DFT results

Task: estimate the r2SCAN+rVV10 result for the Ag₂MoO₄(111) (Fd-3m)/WSe₂(0001) (P6₃/mmc) interface.
Answer: work of separation 0.536 J m⁻², shortest film–substrate distance 2.49 Å and interface dipole barrier 1.65 eV

Task: estimate the HSE06 with r2SCAN's spin-orbit shift result for YOI on GeI2.
Answer: theoretical bandgap of GeI₂ 2.66 eV and theoretical bandgap of YOI 4.44 eV

Q: What does r2SCAN+rVV10 give for R-3c TeO3(10-11) on Fd-3m Si(111)?
A: The work of separation is 4.31 J m⁻², the shortest film–substrate distance is 1.60 Å and the interface dipole barrier is 1.89 eV.

Task: estimate the r2SCAN+rVV10 with HSE06 band edges result for the Sn₂S₃(001) (Pnma)/BaSiO₃(001) (P2₁2₁2₁) heterojunction.
Answer: Ev(Sn₂S₃) - Ev(BaSiO₃) 2.26 eV and Ec(Sn₂S₃) - Ec(BaSiO₃) -2.97 eV